Calculated properties

r2SCAN+rVV10 gives rhombohedral RbInTeSe in R3m, rhombohedral (elements: metals) an energy of the cheapest swap of two unlike atoms of 2.28 eV. r²SCAN gives RbRhTe2 in R-3m (elements: metals) an energy of the cheapest swap of two unlike atoms of 2.19 eV. r²SCAN gives L10 manganese aluminum (elements: metals) an energy of the cheapest swap of two unlike atoms of 1.11 eV. r2SCAN+rVV10 predicts that CsAuIn2S4 in P-3m1 (elements: metals) has an energy of the cheapest swap of two unlike atoms of 2.25 eV. r²SCAN predicts that Lu5Ge3 in I4/mcm has an energy of the cheapest swap of two unlike atoms of 3.36 eV. r²SCAN predicts that tetragonal Fe<sub>5</sub>SiB<sub>2</sub> in I4/mcm, tetragonal (elements: metals) has an energy of the cheapest swap of two unlike atoms of 1.48 eV.